formula, case, theory, remark, result
anatase TiO2 with 1 Sc for Ti and 1 Cl for O in 8 formula units, "lowest arrangement found, stress-free, space group P1, the ideal anatase cell's axes a ≤ b", PBEsol on r²SCAN+rVV10 geometries, this method missed its lab check; functionals give different space groups, a-axis high-frequency permittivity ε_∞ 6.38; bb component of the electronic dielectric tensor 6.21; high-frequency dielectric constant along c 6.04
the reaction Cu(CH3N(CH3)CH2C(CH3)O)(dmap)* → Cu(dmap)* + CH3N(CH3)CH2C(CH3)O* on Al-terminated θ-CuAl2(001), dmap: 1-dimethylamino-2-propoxide, harmonic transition-state theory on r²SCAN+rVV10//rev-vdW-DF2, the same calculation in rev-vdW-DF2 missed its lab check on barriers; a bond is so stretched that an adsorbate may be little more than its pieces; an earlier saddle may be higher, lg(k_fwd/s⁻¹) at 200 °C 9.5; lg(k_fwd/s⁻¹) at 300 °C 10.0; lg(k_fwd/s⁻¹) at 400 °C 10.4
gaseous ZnMe(NC4H8), name: methyl(pyrrolidino)zinc, binary-encounter-Bethe (BEB) theory on Hartree-Fock orbitals with an ωB97M-V threshold, not checked against measurements, electron-impact ionisation rate coefficient for Maxwellian electrons at kT = 2 eV 7.2e-16 m³/s; electron-impact ionisation rate coefficient for Maxwellian electrons at kT = 3 eV 4.5e-15 m³/s; electron-impact ionisation rate coefficient for Maxwellian electrons at kT = 5 eV 2.5e-14 m³/s; electron-impact ionisation rate coefficient for Maxwellian electrons at kT = 10 eV 1.2e-13 m³/s
amorphous SiO2 with 4.1 OH per nm², "intact adsorbed AlCl3, coverage 0.69 per nm²", r²SCAN on r²SCAN+rVV10 geometries, "one small patch, and a learned potential made the glass; the surface is metastable, as it has a lower form", E_vac(with adsorbate) − E_vac(without adsorbate) 0.56 eV